Calculated properties

With G0W0 with the Bethe-Salpeter equation (from r²SCAN), we obtain for RbMgH₃ (rubidium magnesium hydride) in Pm3̄m, No. 221 (remark: estimated for the indirect exciton, with the direct one at 6.30 eV) a computed optical gap by G0W0 and the Bethe-Salpeter equation of 4.20 eV.